First-principles data

formula; symmetry; theory; remark; result
Ba3BN3; P4/mmm; r2SCAN+SOC; The undoped crystal's own electrons and holes change the coefficient by 10 μV/K or more up to 10¹⁸ per cm³ at 600 K and up to 10¹⁹ at 900 K, and the second set's often at heavier doping and lower temperature too. Those values hang on the gap, and on giving electrons and holes the same relaxation time. r2SCAN usually makes a gap too narrow. HSE06 gives these bands a gap of 1.31 eV; "a-axis electrical conductivity per relaxation time σ/τ of the undoped material at 600 K 0.0063 ×10¹⁸ per Ω m s; a-axis electrical conductivity per relaxation time σ/τ of the undoped material at 900 K 0.14 ×10¹⁸ per Ω m s; c-axis electrical conductivity per relaxation time σ/τ of the undoped material at 600 K 0.0011 ×10¹⁸ per Ω m s; c-axis electrical conductivity per relaxation time σ/τ of the undoped material at 900 K 0.032 ×10¹⁸ per Ω m s"
rhombohedral ZnGeAsP; R3m; r2SCAN+SOC; The undoped crystal's own electrons and holes change the coefficient by 10 μV/K or more up to 10²⁰ per cm³ at 300 K, up to 10²⁰ at 600 K and up to 10²⁰ at 900 K, and the second set's often at heavier doping and lower temperature too. Those values, of which some even have their sign reversed, hang on the overlap, and on giving electrons and holes the same relaxation time. r2SCAN can close a real gap. HSE06 gives these bands a gap of 0.04 eV; "intrinsic a-axis thermopower at 300 K -58 μV K⁻¹; intrinsic a-axis thermopower at 600 K -59 μV K⁻¹; intrinsic a-axis thermopower at 900 K -59 μV K⁻¹; Seebeck tensor component Scc at 300 K without doping -131 μV K⁻¹; Seebeck tensor component Scc at 600 K without doping -123 μV K⁻¹; Seebeck tensor component Scc at 900 K without doping -121 μV K⁻¹"